DFT results

When the band of the antisymmetric deformation of CH3 bonded to N (4 modes per cell) at the reacting site after the step O-H* + SiMe3(NMe2) → O-SiMe2(NMe2)* + CH4 on amorphous SiO2 with a surface OH density of 4.1 nm⁻² (1.5 nm² surface cell) is calculated with r²SCAN+rVV10 (remark: such values missed their lab check in r2SCAN+rVV10; one small patch, and a learned potential made the glass; noisy force constants; the product may have lower forms), the harmonic wave number of the lowest-energy mode in the band is 1473 cm-1, the ω_harm (highest mode of the band) is 1511 cm-1, the harmonic vibrational wavenumber for light polarised along the surface normal is 1485 cm-1 and the infrared absorption wavenumber (harmonic approx., in-plane field) is 1494 cm-1.

We ran r²SCAN+rVV10//rev-vdW-DF2 on the formation of Ru(CO)* and CO* from Ru(CO)2* on the (0001) facet of Ru already carrying 7.9 CO* per nm² (supercell area of 1.02 nm²) (remark: the same calculation in rev-vdW-DF2 missed its lab check on clean surfaces' barriers; an adsorbed state may be short-lived; the barrier may be too high, as the path starts above the reactants' lowest state) and found that its activation barrier relative to the adsorbed reactant is 0.92 eV and its reverse activation energy relative to the separately adsorbed products is 0.80 eV.

We ran HSE06 on r²SCAN geometries on an O atom (bonded to 2 In and 1 Ga at 1.88 to 2.17 Å) in amorphous-phase InGaZnO4 (quenched, defect-free, sample ID 7) (remark: such values missed their lab check; a learned potential made the glass) and found that its nuclear quadrupole coupling constant C_Q of ¹⁷O is 6.79 MHz.

We ran transition-state theory on ωB97M-V//r²SCAN+rVV10 on the reaction N-H* + MoO2(acac)2 → N-MoO2(acac)* + Hacac (MoO2(acac)2 = bis(acetylacetonato)dioxomolybdenum) on a-Si3N4 surface bearing 4.3 NH2 groups and 4.3 NH groups per nm² (2.33 nm² periodic slab, gas held at 10 Pa) (remark: not checked against measurements; its edge-sharing tetrahedra may be unusually reactive; one patch of a glass that a learned potential made; the slab has a lower form) and found that its −k_B d ln k_des/d(1/T) of the gaseous product at 250 °C is 0.73 eV and its log10[k_des(product) (s⁻¹)] at 250 °C is 11.3.

When slip by 1/2[11-1] on (112) in Mo in Im-3m is calculated with RPBE on r²SCAN geometries (remark: not checked against measurements), the unstable stacking-fault energy, relaxed only along the normal is 1405 mJ/m².

We ran ωB97M(2)//PBE0-D3(BJ) on the gas-phase reaction InMe2(dmp) + NH3 → InMe(NH2)(dmp) + CH4 (dmp: 3-dimethylaminopropyl) (remark: not checked against measurements) and found that its ΔH(298 K) of reaction is -41.6 kJ mol⁻¹.

We ran hybrid DFT (HSE06) on interstitial Mn in diamond cubic Si in Fd-3m (charge 0, spin 3/2, about C3v symmetry, nucleus: Si with 4 Si at 2.35 to 2.36 Å, 4.5 Å from the atom with the most spin, mean of 6 alike) and found that its spin-up minus spin-down electron count in the atom's Voronoi cell is -0.005 electrons and its atomic s spin population ρ_s (PAW sphere) is -0.002 electrons.

When Au(Hf) in monoclinic HfO2 (charge 0, spin 1/2, about C1 symmetry, nucleus: O with 3 Hf at 2.07 to 2.15 Å, 2.7 Å from the atom with the most spin) is calculated with DD-PBE0 on HSE06 geometries (remark: this charge is never the stable one), the isotropic hyperfine interaction with the oxygen-17 nucleus is -2.82 MHz, the electron–nuclear dipolar coupling constant T for ¹⁷O (A∥ = A_iso + 2T) is -3.85 MHz, the ¹⁷O NQCC is 1.12 MHz and the spin-up minus spin-down electron count in the atom's Voronoi cell is 0.020 electrons.